First-principles data

compound & symmetry & case & method & bulk modulus [GPa] & experiment \\
\hline
FeNiZn$_{4}$CdAg & Pmm2, No. 25 & (2+2) SL & PET-OMat-S (machine-learned potential) & 98 & - \\
monoclinic ordered Hf₀.₅Ti₀.₅CoB₃ & C2/m, No. 12 & 2:2 superlattice & PET-OMat-S (machine-learned potential) & 256 & - \\
FePdNi2 & P4/mmm & - & EAM (force field) & 146 & - \\
Ni$_{2}$PdPtSi$_{2}$ & P4mm, No. 99 & (1+1) SL & PET-OMat-S (machine-learned potential) & 195 & - \\
InGaV$_{2}$O$_{8}$ & P-1, No. 2 & (2+2) SL & PET-MAD-S 1.6 (machine-learned potential) & 140 & - \\
Ti$_{8}$CoIr & P4/m, No. 83 & (1+1) SL & MACE-MPA-0 (machine-learned potential) & 143 & - \\
AlInSe$_{2}$ & P4/mmm, No. 123 & (1+1) SL & LDA & 69 & - \\
Cs$_{2}$BiSbS$_{4}$ & R3m, No. 160 & (1+1) SL & PET-OMAD-S (machine-learned potential) & 38 & - \\
YScN$_{2}$ & P4/mmm, No. 123 & (1+1) SL & vdW-DF-cx & 176 & - \\
Ca2Pb2AsP & P4mm & - & r²SCAN & 43 & - \\
Hg$_{5}$ZnSeSTe$_{4}$ & P3m1, No. 156 & (1+1) SL & SevenNet-0 (machine-learned potential) & 36 & - \\
YGaGe2 & P4/mmm & - & HSE & 77 & - \\
Ti$_{2}$TaNbBi$_{2}$ & P2$_{1}$/m, No. 11 & (2+2) SL & SevenNet-0 (machine-learned potential) & 108 & - \\
FePtCo$_{2}$Pd$_{8}$ & Pm, No. 6 & - & MACE-MPA-0 (machine-learned potential) & 173 & - \\
Mn$_{2}$Al$_{4}$GaGe & P-3m1, No. 164 & (2+2) SL & PET-OMat-S (machine-learned potential) & 111 & - \\
Hf$_{4}$ZnSn & P4/mmm, No. 123 & (1+1) SL & GGA-PBEsol & 112 & - \\
CuInSe$_{2}$ & P-4m2, No. 115 & - & GGA-PBEsol & 64 & CuInSe2 (chalcopyrite, I-42d): bulk modulus = 53.6 GPa \\
FeCoGaGe & P4/nmm, No. 129 & (1+1) SL & MACE-MPA-0 (machine-learned potential) & 172 & - \\
Ba$_{3}$SrCa$_{4}$Sn$_{2}$Si$_{2}$ & P1, No. 1 & (2+2) SL & PET-OMat-S (machine-learned potential) & 29 & - \\
La$_{4}$GePTe$_{2}$ & Cmmm, No. 65 & - & PET-MAD-S 1.6 (machine-learned potential) & 52 & - \\
TiGaRuIr & R-3m, No. 166 & (2+2) SL & SevenNet-l3i5 (machine-learned potential) & 238 & - \\
CuPtAl$_{3}$ & P2/c, No. 13 & (2+2) SL & GGA-PBEsol & 137 & - \\
BAl$_{2}$PSb$_{2}$ & Imm2, No. 44 & - & GGA-PBEsol & 72 & - \\
NbRu$_{2}$Al & P4/mmm, No. 123 & - & PET-OMat-S (machine-learned potential) & 221 & - \\